Simulation summary

- w-aluminium nitride, substitutional magnesium on the aluminum site complexed with substitutional hafnium on the aluminum site, charge +1, spin 1/2, about Cs symmetry, nucleus: Al with 4 N at 1.89 to 1.90 Å, 2.85 Å from the atom with the most spin: PBEsol on HSE06 geometries (remark: the isotropic part lacks core polarization) ²⁷Al isotropic hyperfine coupling constant 4.09 MHz, ²⁷Al dipolar hyperfine coupling b (A∥ = a_iso + 2b) 0.32 MHz